Compound & Symmetry & Case & Functional & Result \\
\hline
Na$_{2}$ThAs$_{2}$ & #164 & +2.4% (11$\bar{2}$0) biaxial strain & hybrid DFT (HSE06) & cell length a 4.541 Å; lattice parameter c 7.774 Å; volumetric mass density 5.213 g/cm^3; mean nearest-neighbour distance 2.930 Å; shortest Na–X distance (X in the first shell) 2.907 Å; distance from Na to its farthest first-shell neighbor 3.298 Å \\
Sn$_{2}$Ge$_{2}$S$_{3}$Se & #8 & +1% (001) biaxial strain & DFT (PBEsol) & cell length a 13.43 Å; lattice parameter b 3.989 Å; lattice parameter c 6.873 Å; volumetric mass density 5.104 g/cm^3; mean nearest-neighbour distance 2.620 Å; shortest Ge–X distance (X in the first shell) 2.473 Å \\
La$_{6}$MnZnN$_{2}$ & #139 & -1.2% (110) biaxial strain & DFT (PBEsol) & cell length a 5.349 Å; lattice parameter c 15.98 Å; volumetric mass density 7.134 g/cm^3; mean nearest-neighbour distance 2.576 Å; shortest Zn–X distance (X in the first shell) 3.136 Å; distance from Zn to its farthest first-shell neighbor 3.136 Å \\
CuPt-ordered GaAlAs$_{2}$ & - & -1.5% (0001) biaxial strain & DFT (r2SCAN) & cell length a 3.952 Å; lattice parameter c 19.78 Å; volumetric mass density 4.591 g/cm^3; mean nearest-neighbour distance 2.432 Å; shortest As–X distance (X in the first shell) 2.430 Å; distance from As to its farthest first-shell neighbor 2.456 Å \\